Computed values

At the r2SCAN-D4//ωB97X-D3(BJ) level, gaseous PdBr2 (name: palladium dibromide) shows an electronic energy of the triplet relative to the singlet of -0.01 eV.

At the r2SCAN+rVV10 level, the reaction GeH4(g) → GeH3* + H* (dissociative adsorption) at neighbouring atoms of two dimers in one row (bare Si and bare Si) on clean Si(001) 2×1 (slab model with a 2.36 nm² lateral cell) (remark: this method missed its lab check on barriers; other bonds change too; the product isn't quite the equation's) shows a reverse barrier of 1.71 eV.

At the HSE06 ΔSCF on r2SCAN+rVV10 geometries level, a surface Si atom (bonded to 3 O, and to Ge of the adsorbate; 1.7 Å below the adsorbate-free surface's top heavy atom) beside reacted GeH2 (turned into GeH3O (with OH from the slab, on Si)) on α-cristobalite SiO2(101) with 4.9 single silanols per nm² (coverage 0.61 per nm²) (remark: its lab check passed, but had no case like this; other products may be lower) shows a core-level Si 2p3/2 binding energy (from the vacuum level of the adsorbate-free surface, calibrated to one measured line) of 108.05 eV and a core-level Si 2p3/2 binding-energy shift (relative to the substrate's own line) of -0.64 eV.

At the optB88-vdW//rev-vdW-DF2 level, the reaction AlCl2I(a) → AlClI(a) + Cl(a) on Al-terminated γ-TiAl(110) (remark: this method puts whole depositions too far uphill) shows a reaction energy (each species adsorbed separately) of 0.12 eV.

At the r2SCAN+rVV10//rev-vdW-DF2 level, scission of surface-bound SiHCH3 into surface-bound CH3 and SiH on Cu(111) (remark: not checked against measurements) shows a reaction energy (each species adsorbed separately) of 0.77 eV.

According to transition-state theory on HSE06-D3(BJ)//r2SCAN+rVV10, the reaction N-H* + SiH3(NMe2) → N-SiH3* + HNMe2 (first ligand exchange) on β-Si3N4(0001) with 6.0 NH2 and 6.0 NH per nm² (1.50 nm² cell) (remark: r2SCAN+rVV10 missed its lab check on barriers) has a log10 of the rate of crossing the barrier in s⁻¹ (from the gas at 1 Torr, per free site, 100 °C) of -8.6, a log10 of the rate of crossing the barrier in s⁻¹ (from the gas at 1 Torr, per free site, 200 °C) of -6.7, a log10 of the rate of crossing the barrier in s⁻¹ (from the gas at 1 Torr, per free site, 300 °C) of -5.5, a log10 of the rate of crossing the barrier in s⁻¹ (from the gas at 1 Torr, per free site, 400 °C) of -4.6, a log10 of the rate constant of crossing the barrier in s⁻¹ (from the adsorbed state, 100 °C) of -1.9 and a log10 of the rate constant of crossing the barrier in s⁻¹ (from the adsorbed state, 200 °C) of 0.9.

At the CCSD(T)//ωB97X-D3(BJ) level, the reaction HfF2(NH3)(g) → HfF2(g) + NH3(g) (remark: not checked against measurements; the spin-orbit correction may lower a closed shell slightly too much) shows a bond dissociation energy at 0 K of 0.85 eV.

At the RPBE+D4 level, Al substituting for Cu at the coincidence interface of Al-terminated θ-CuAl2(001) with two sheets of graphene (one antisite atom every 1.08 nm², supercell of 3:20 surface cells, 15° in-plane rotation, 3.5% and -0.4% strain on the graphene side) (remark: not checked against measurements; an idealized interface, with no sites tried inside the graphene) shows a segregation energy from a substitutional site in bulk CuAl2 (negative if bound) (most stable site) of -0.07 eV.

According to r2SCAN+rVV10, P42/nmc tetragonal ZrO2 containing 12.5% gallium and 12.5% tantalum on the metal sites (0 GPa, Zr24Ga4Ta4O64 quasirandom supercell, single configuration) (remark: not checked against measurements) has a computed band gap (counting any defect levels) of 4.13 eV.

At the ωB97M-V/C-PCM//B3LYP-D4 level, the aqueous oxidation of the Ge-Si bond of GeH-Si at a corner of a ten-atom cage cut from silicon and capped with H, as on a (111) face, with Si elsewhere (a cluster model of SiGe) by HO2⁻ (3 extra explicit H2O, [etchant] = 1 M, multistep oxidation pathway) (remark: this method missed its lab check; ωB97M-V's barriers for Ge and SiGe are far above those from measured etch rates) shows a Gibbs energy barrier at 25 °C (largest rise from the reactants or any minimum reached first) of 49.8 kJ/mol and a log10 of the Eyring rate per bond in s⁻¹ (25 °C, 1 mol/L of etchant) of 4.1.

At the r2SCAN+rVV10//rev-vdW-DF2 level, RuF adsorbed on the Ru(0001) surface precovered with 5.9 × 10^14 N atoms/cm² (slab area 1.02 × 10⁻¹⁴ cm² per cell) (remark: the same calculation in rev-vdW-DF2 missed its lab check on clean surfaces) shows a formation energy (against Ru(s), HF(g) and H2(g)) of 0.84 eV and a change in adsorption energy from the clean surface (positive if weaker) of 0.67 eV.

At the harmonic transition-state theory on RPBE//rev-vdW-DF2 level, loss of one F atom from adsorbed SiCl2F to the surface, forming SiCl2* and F*, on Si-terminated TaSi2(10-12) (remark: the saddle has no imaginary mode on a rigid slab) shows a log10 of the forward rate constant in s⁻¹ (200 °C) of 10.0, a log10 of the forward rate constant in s⁻¹ (300 °C) of 10.5 and a log10 of the forward rate constant in s⁻¹ (400 °C) of 10.8.

At the HSE06 on r2SCAN+rVV10 geometries level, zinc blende GaN with Ca on 6.25% of the cation sites and compensating vacancies on 2.08% of the N sites (stress-free, one quasi-random Ga45Ca3N47 cell) (remark: not checked against measurements) shows an energy relative to the wurtzite phase of 29.0 meV per formula unit.

According to LDA, an SnS-type monolayer of SnS (at +4% strain along the armchair axis with the other axis held, in a form with no polar shift, on the polar form's lattice) (remark: not checked against measurements) has an energy relative to the polar form of 23.80 meV per 4-atom cell.

According to PBEsol, half-Heusler MgNiSb (remark: not checked against measurements) has a squared Drude plasma energy of 35.1 eV².

According to LAK on r2SCAN geometries, an In atom (bonded to 5 O at 2.03 to 2.27 Å) in amorphous InGaZnO4 (cooled at 3 K/ps) (defect-free, quenched sample 5) (remark: such values missed their lab check, which had only other elements; a learned potential made the glass) has a quadrupole coupling C_Q of ¹¹⁵In of 153 MHz.